Q: What does G0W0 from r2SCAN give for NaTa(BO3)2 (R-3, No. 148) (gap: G0W0, wavelength: 589, thickness: 500)?
A: The calculated G0W0 band gap used for the scissor correction of the spectrum is 6.76 eV.

Task: estimate the G0W0 from r2SCAN result for Ba8HfSn7O24 (I4/mmm, No. 139) (gap: G0W0, wavelength: 589, thickness: 500).
Answer: calculated G0W0 band gap used for the scissor correction of the spectrum 3.69 eV

Q: What does G0W0 from r2SCAN give for Na2TiO3 (P21/c, No. 14) (gap: G0W0, wavelength: 278, thickness: 500)?
A: The calculated G0W0 band gap used for the scissor correction of the spectrum is 6.42 eV.

Q: What does G0W0 from r2SCAN give for CaTa2O6 (Pm-3, No. 200)?
A: The calculated G0W0 band gap used for the scissor correction of the spectrum is 4.36 eV and the calculated electronic energy gap Eg in the G0W0 approximation is 4.36 eV.
In experiments on CaTa2O6 (phase not stated), the band gap is 4.0 eV.

Task: estimate the G0W0 from r2SCAN result for Be(OH)F (Pna21, No. 33) (gap: G0W0, wavelength: 157, thickness: 500).
Answer: calculated G0W0 band gap used for the scissor correction of the spectrum 11.39 eV

Task: estimate the G0W0 from r2SCAN result for rhombohedral BaTiO3 (R3m, No. 160) (gap: G0W0, wavelength: 589, thickness: 500).
Answer: calculated G0W0 band gap used for the scissor correction of the spectrum 4.08 eV
As measured, BaTiO3 (tetragonal, P4mm) has a band gap of 3.2 eV.

Q: What does G0W0 from r2SCAN give for ScAs2P3 (P21/m, No. 11) (gap: G0W0, wavelength: 1064, thickness: 500)?
A: The calculated G0W0 band gap used for the scissor correction of the spectrum is 0.51 eV.

Q: What does G0W0 from r2SCAN give for Cs2ScInBr6 (Fm-3m, No. 225) (gap: G0W0, wavelength: 589, thickness: 500)?
A: The calculated G0W0 band gap used for the scissor correction of the spectrum is 4.12 eV.